DFT results

monoclinic HfO2 [P21/c], S on O's site next to interstitial H, on the O site with 3 Hf neighbours at a mean 2.08 Å, net spin 1 μB at charge 0 and 0 μB at charge -1 by HISS + one-dimensional multiphonon theory with HSE06 coupling (remark: one charge is never the lowest (negative U); depends on where the coupling is taken; such values missed their lab check badly, and real capture can be far faster) → direct multiphonon capture cross-section at 300 K (electron capture at charge 0) 1.9e-16 cm²
Ru(0001) slab with an ordered (2×2) overlayer of O adatoms in threefold hcp positions (¼ monolayer), N atom (bonded to H, and to 3 Ru of the surface) of intact adsorbed NH, adsorbed at an areal density of 0.99/nm² by r2SCAN on r2SCAN+rVV10 geometries → Bader charge of N (ground state) -1.04 e, Bader charge of N (with the core hole, counting its charge) -1.11 e, adsorbate's gain of Bader electrons with the core hole (which overstates the charge transfer) 0.89
La-doped antipolar orthorhombic Pbca HfO$_2$ with 6.25% La on the cation sites and 1.56% charge-compensating O vacancies on the O sites, -3% biaxial strain relative to the polar phase's (111) plane, lowest-energy orientation for this phase, one Hf$_{30}$La$_2$O$_{63}$ SQS cell by DFT-LDA (remark: not checked against measurements) → calculated band gap (counting any defect levels) 3.36 eV
a-Ga-Zn-O (cation ratio Ga:Zn = 5:1), O atom (bonded to 2 Ga and 1 Zn; 3.04 Å from the defect) (the higher in shift of 2 such) at an O vacancy with one H 2.9 Å away (charge -1; as H on metal; the missing O was bonded to 3 Ga; the metals nearest to the vacant site are Ga at 1.5 Å, Ga at 1.6 Å, Ga at 2.1 Å, Ga at 3.1 Å and Ga at 3.5 Å) by r²SCAN (remark: not checked against measurements; a learned potential made the glass; metals trap two of the electrons; without the cell's charged background, about 0.2 eV higher per unit of positive charge; with the core hole its sign may differ) → initial-state O 1s binding-energy shift (relative to its element's mean in the defect-free film) -0.03 eV, initial-state O 1s binding-energy shift (relative to the same atom without the defect) 0.00 eV
sphalerite ZnTe, palladium interstitial defect by r2SCAN+rVV10 → Bader charge of the Pd atom (defect charge +1) -0.11 e, Bader charge of the Pd atom (defect charge 0) -0.31 e
trigonal HfS$_2$ [No. 164], 1T polytype, uniaxial tension along [2$\bar{1}$$\bar{1}$0], all other stress components relaxed by r2SCAN+rVV10 → true tensile stress (at 1% tensile strain) 1.42 GPa, true tensile stress (at 2.5% tensile strain) 3.42 GPa, true tensile stress (at 5% tensile strain) 6.41 GPa, true tensile stress (at 7.5% tensile strain) 9.04 GPa, true tensile stress (at 10% tensile strain) 11.4 GPa, true tensile stress (at 12.5% tensile strain) 13.4 GPa
antimonselite (Sb$_2$Se$_3$), tin on the antimony site, Wyckoff position 4c, 5-fold coordinated by Se, mean distance 2.84 Å, elemental reservoirs by rev-vdW-DF2 with HSE06 band edges (remark: not checked against measurements) → formation energy with Fermi level in mid gap -0.18 eV, most stable charge with Fermi level in mid gap -1 e
N_O defect near the interface between amorphous HfO$_2$ and the amorphous InGaZn$_4$O$_7$ beneath it, 2.9 Å into the amorphous InGaZn4O7 from interface 2, at a site bonded to 1 Ga + 3 Zn, Fermi level at the VBM of amorphous InGaZn4O7, against N2 molecules and O2 molecules by r²SCAN (remark: one site in one model; includes a wider rearrangement of the stack; not converged with the cell's size; its depth differs with its charge; not checked against measurements) → formation energy (charge +5) -0.54 eV, formation energy (charge +4) -0.38 eV, formation energy (charge +3) 0.81 eV, formation energy (charge +2) 2.26 eV, formation energy (charge +1) 3.37 eV
single Zn adatom on monolayer MoTe$_2$, prior to any reaction with the substrate by r2SCAN+rVV10 (remark: this method missed its lab check) → binding energy against the free atom (positive if bound) 0.21 eV
substitutional Ag at a lattice site 3.4 Å below the ferromagnetic Ni(100) surface by rev-vdW-DF2 (remark: this method missed its lab check on pure metals) → substitution energy (Ag taken from solid Ag, Ni returned to ferromagnetic solid Ni) 1.10 eV, segregation energy (from the like site 5.2 Å deep, negative if this site is favored) 0.00 eV
SnO$_2$ (amorphous), reaction Sn-O + NH3 → Sn-NH2 + H-O of one molecule with one Sn-O bond, one representative bond, d(Sn–O) = 2.07 Å, forming ∠Sn–O–Sn = 113° and 128°, attacked Sn bound to 5 O, leaving O to 3 Sn by r2SCAN+rVV10 (remark: barely checked against measurements; a learned potential made the glass; other bonds change too; probably about 0.2 eV too low, to judge by coupled cluster on molecules; the search is unsure in glasses with a metal; the attacked bond doesn't fully break; includes a lasting rearrangement of the glass) → transition-state energy (relative to the free gas and the empty glass) 2.97 eV
cubic OsAl [No. 221], silicon on the aluminum site, element-rich limits at μ$_i$ = μ$_i$(pure element) or where a vacancy formation energy reaches zero, other compounds neglected by PBEsol on r2SCAN geometries (remark: not checked against measurements) → solution energy (Os-rich, Si from bulk Si) -1.19 eV, solution energy (Al-rich, Si from bulk Si) -0.48 eV
0°-aligned MgCl$_2$-on-GaS heterobilayer in the AbbA CaB registry, stacking sequence read from the bottom up, capital letters denote anions, lattice-matched by strain by DFT-LDA (remark: not checked against measurements) → energy relative to AbbA BcA stacking 0.79 meV per unit cell, interlayer spacing between the facing atomic planes 3.027 Å, electrostatic potential step (vacuum above minus below) 119.3 mV, interlayer shear mode of rigid layers 18.3 cm-1, interlayer breathing mode of rigid layers 35.9 cm-1
Al substituted for Mo at the coincidence interface of tetragonal MoSi$_2$(110) and the Si-terminated 3C-SiC(111) surface, areal solute density 1/0.71 nm⁻², commensurate 4:9 surface cells, θ = 0.1°, ε(SiC) = -2%, -2.3% by r²SCAN (remark: not checked against measurements; an idealized interface, with no sites tried inside the SiC) → free-surface segregation energy from a substitutional site in bulk MoSi2 (negative if bound) (solute on the MoSi2 fracture surface) -3.21 eV
hydroxylated hexagonal La2O3(0001), with 10.0 OH per nm², reaction O-AlMe(OiPr)* + H2O → O-Al(OH)(OiPr)* + CH4 (co-reactant's ligand exchange; following O-H* + AlMe2(OiPr) → O-AlMe(OiPr)* + CH4; the grafted Al is bonded to one O and one OH of the surface), 1.20 nm² cell by transition-state theory on RPBE//r2SCAN+rVV10 (remark: r2SCAN+rVV10 missed its lab check on barriers) → log10 of the rate of crossing the barrier in s⁻¹ (from the gas at 1 Torr, per free site, 100 °C) -11.5, log10 of the rate of crossing the barrier in s⁻¹ (from the gas at 1 Torr, per free site, 200 °C) -8.8, log10 of the rate of crossing the barrier in s⁻¹ (from the gas at 1 Torr, per free site, 300 °C) -7.0, log10 of the rate of crossing the barrier in s⁻¹ (from the gas at 1 Torr, per free site, 400 °C) -5.7
InF$_3$(01$\bar{1}$2) surface, reaction In(N2H4)2* + 3 F* → In vacancy + InF3(N2H4)2(g) at a top In atom (originally bonded to 6 F), cell area 1.17 nm² by HSE06-D3(BJ)//r2SCAN+rVV10 (remark: not checked against measurements; a state may be metastable) → desorption energy of the etch product 4.75 eV
gaseous CH2CCHCHCHCCH, 10 Pa in 100 Pa of N2 by unimolecular rate theory on r2SCAN-D4//PBE0-D3(BJ) (remark: the same calculation in ωB97M-V missed its lab check on main-group rates; faster routes may be missing) → log10 of an upper bound on the total one-step unimolecular decomposition rate in s⁻¹ (100 °C) -28.4, log10 of an upper bound on the total one-step unimolecular decomposition rate in s⁻¹ (200 °C) -18.8, log10 of an upper bound on the total one-step unimolecular decomposition rate in s⁻¹ (300 °C) -12.5, log10 of an upper bound on the total one-step unimolecular decomposition rate in s⁻¹ (400 °C) -8.0, temperature at which an upper bound on the total one-step unimolecular decomposition rate reaches 0.01 s⁻¹ 605 °C
RhF$_6$ + H$_2$O$_2$ → Rh(OOH)F$_5$ + HF protolysis transition state in the gas phase, quartet pathway by ωB97X-D3(BJ) → magnitude of the imaginary frequency 78 cm-1, total Hirshfeld charge on the first reactant's atoms -0.32 e, net spin population on the first reactant's atoms 2.00
Pt(111) clean surface, reaction TiCl4 → TiCl3* + Cl* (dissociative adsorption), surface supercell of 1.07 nm² by r2SCAN+rVV10 (remark: not checked against measurements; its electronic state is in doubt) → adsorption energy before reaction (negative if bound) -1.90 eV, reaction energy (from the separated reactants to the product) -1.87 eV
H-terminated Si$_{0.5}$Ge$_{0.5}$(100)-(2×1) (one H per dimer atom), Zr atom (in Cl3Zr; bonded to 3 Cl, and to Si of the surface) of the adsorbed product of the step Si-H* + ZrCl4 → Si-ZrCl3* + HCl, adsorbed at an areal density of 0.82/nm² by r2SCAN on r2SCAN+rVV10 geometries (remark: one random arrangement of the alloy; the product may have lower forms) → Bader charge of Zr (ground state) 2.08 e
the reaction HfH(cyclo[CCHCHCHCH])(NH)Cl* → HfH(cyclo[CCHCHCHCH])(NH)* + Cl* on Hf/N-terminated HfN(100) by optB88-vdW//rev-vdW-DF2 (remark: this method puts whole depositions too far uphill) → reaction energy (each species adsorbed separately) 0.02 eV
added fluorine atom in amorphous Hf$_{41}$Si$_{11}$N$_{48}$, in one cell, at the most stable site, with nearby atoms Hf 2.08, Hf 2.17, N 2.58 Å away by r²SCAN (remark: a learned potential made the glass) → vibrational frequency of F in the fixed host (lowest of three modes) 145 cm⁻¹, vibrational frequency of F in the fixed host (middle of three modes) 308 cm⁻¹, vibrational frequency of F in the fixed host (highest of three modes) 428 cm⁻¹
tetragonal ordered In$_{0.5}$Al$_{0.5}$P [No. 115], boron on the aluminum site by r²SCAN → Bader charge of the B atom (defect charge 0) 0.56 e
F_S defect in freestanding single-layer 2H-MoS$_2$ at +4% biaxial strain by rev-vdW-DF2 (remark: a lower bound, as the guest's own compounds aren't counted; not checked against measurements) → formation energy when neutral (Mo-rich, with F from F2 gas) -1.60 eV, formation energy when neutral (S-rich, with F from F2 gas) -0.33 eV
K_i in amorphous TiB$_2$, optimized from starting points in the largest free-volume pockets, avg. over sites by r²SCAN (remark: this method missed its lab check; a learned potential made the glass; single hops understate the barrier to diffusion) → barrier of the easiest single hop 3.78 eV, solution energy at the easiest hop's saddle (against bulk K) 7.78 eV
half-monolayer O on Mo(110), (2×1) structure with O in threefold-coordinated hollow sites, one impact of a neutral 50 eV Ar atom, incident at 30° from the normal, on a line that passes 0.18 Å from Mo at the top and 1.82 Å from O 1.1 Å above the top, slab at 0 K by r²SCAN (remark: not checked against measurements; one trajectory, not a mean) → lasting energy change (of the relaxed slab and whatever left it, at rest, over the untouched slab and the free projectile) 0.43 eV
wurtzite AlN [No. 186], silver on the aluminum site, net spin moment: 1 μB for charge -1, 0 μB for charge -2 by HISS (remark: from an extrapolated curve; such barriers missed their lab check, and real ones can be far lower) → classical capture barrier from the configuration-coordinate curves (hole capture at charge -2) 1.35 eV
gas-phase ligand exchange Mo(CH2CHCH2)Cp(CO)2 + Al(C2H5)3 → Mo(C2H5)Cp(CO)2 + Al(CH2CHCH2)(C2H5)2 by PW6B95-D3(BJ)//ωB97X-D3(BJ) (remark: not checked against measurements) → reaction enthalpy at 298 K 78.9 kJ/mol
amorphous indium gallium zinc oxide with an atomic ratio of In:Ga:Zn = 2:1:2, O atom (neighbours Zn at 1.95 Å (which has 4 O), Ga at 2.07 Å (5 O), In at 2.21 Å (6 O), In at 2.29 Å (6 O); 3.53 Å from the defect) at an O vacancy holding one H (charge +1; as H on metal; the missing O was bonded to 2 Ga and 1 Zn; nearest metals Ga at 1.7 Å, Zn at 2.1 Å, Ga at 2.8 Å, Zn at 2.9 Å and In at 3.4 Å) by LAK ΔSCF on r2SCAN geometries (remark: not checked against measurements; a learned potential made the glass; includes a lasting rearrangement of the glass; without the cell's charged background, about 0.2 eV higher per unit of positive charge) → core-level O 1s binding-energy shift (relative to its element's mean in the defect-free film) 0.15 eV
bare θ-TaN(0001), ending in Ta, Cl atom (bonded to 3 Ta of the surface) of reacted SiMe3Cl (split into C2H6Si (on Ta), CH3 (on Ta) and Cl (on Ta)), adsorbed at an areal density of 1.12/nm² by PBEsol ΔSCF on r2SCAN+rVV10 geometries (remark: its lab check passed, but had no case like this; the surface is metastable, as it has a lower form; other products may be lower) → core-level Cl 2p3/2 binding energy (from the Fermi level, calibrated to one measured line) 199.83 eV
β-Ga2O3 [C2/m], C on O's site next to Fe on Ga's site, charge +1, spin 2, on the Ga site with 6 O at a mean 2.00 Å and the O site with 3 Ga at a mean 1.87 Å, about Cs symmetry, nucleus: O with 3 Ga at 1.87 to 2.09 Å and 1 Fe at 2.01 Å, 2.01 Å from the atom with the most spin by PBEsol on HSE06 geometries (remark: may be spin-contaminated) → isotropic ¹⁷O hyperfine coupling a -9.30 MHz, axial ¹⁷O hyperfine coupling b (A∥ = a + 2b) -3.27 MHz, quadrupole coupling eQVzz/h of ¹⁷O -2.24 MHz, net spin on the atom (in its Voronoi cell) 0.092 electrons
the reaction CH3CH2CH2C* → CH3CH2CHC* + H* on Al/Ru-terminated RuAl(110) by harmonic transition-state theory on r2SCAN+rVV10//rev-vdW-DF2 (remark: the same calculation in rev-vdW-DF2 missed its lab check on barriers; the slab's lower magnetic state isn't used) → log10 of the forward rate constant in s⁻¹ (200 °C) 8.9, log10 of the forward rate constant in s⁻¹ (300 °C) 9.6, log10 of the forward rate constant in s⁻¹ (400 °C) 10.2, log10 of the backward rate constant in s⁻¹ (300 °C, per site at unit coverages) 8.1